| crystal | space group | system | experiment | method | remark | result |
|---|---|---|---|---|---|---|
| Hf10TlGa3C6Bi | P3m1, trigonal | - | - | r2SCAN | - | net spin moment 0.00 μB/atom |
| Ti5Al3N3 | P3m1, trigonal | compare: mixture | - | PBEsol | - | V_PBEsol 12.59 Å3/atom; E_form at the PBEsol level -1.260 eV atom⁻¹ |
| Sc3O | R-3m, rhombohedral | - | - | r2SCAN | - | mean atomic volume 20.4 Å3/atom |
| Li3In4N4 | R3m | - | - | r2SCAN | - | formation energy per atom -0.27 eV atom⁻¹ |
| NiTi3O8(100) | Cmmm, orthorhombic | on: anion | - | r2SCAN+U | - | H adsorption energy at an anion site -2.68 eV |
| CaMgCl4 | P2/m, monoclinic | - | - | HSE06 | - | theoretical band gap 6.26 eV |
| Mn5Al8 | I4/m | (121) surface, slab: large | - | r2SCAN | - | Ead of F using r²SCAN -1.87 eV |
| Dy2ZnGa2O7 | Pnnm, orthorhombic | - | - | HSE06 | 4f levels left out | theoretical min. direct gap 4.31 eV |
| GaCl3 | P21/c | (100) surface, against: GaAs | - | band alignment (HSE06, as a correction to r2SCAN+rVV10) | about 0.4 eV less on a face of like energy | HSE06 valence band offset (hole barrier) from GaAs at the most stable surface 3.76 eV |
| Li3AlN2 | Ia-3 | - | density = 2.33 g/cm³ (antifluorite type) | r2SCAN+rVV10 | - | mass per unit volume 2.42 g/cm^3; energy relative to competing phases -158 meV per atom; E_coh 4.06 eV atom⁻¹ |
| Hg2GeTe2Se2 | C2 | - | - | HSE06 | - | theoretical min. direct gap 0.73 eV |
| InAlO3 | P63/mmc, hexagonal | temperature: 300, carriers: electrons, doping: 19 | - | r2SCAN | - | second-best-axis μn at room temperature computed with AMSET 298 cm2/V·s; relative contribution of polar optical phonons to electron scattering in the pure crystal at room temperature 96 %; 1/τ_POP (electrons, pure crystal, 300 K) 19.3 per ps; μe (n = 10¹⁹ cm⁻³, 300 K, AMSET) 149 cm2/V·s; electrical conductivity σ calculated with AMSET for 10¹⁹ cm⁻³ electron doping at room temperature 239 S/cm; AMSET-calculated best-axis power factor (PF) at room temperature, maximized over electron concentration 3.8 μW/(cm K²) |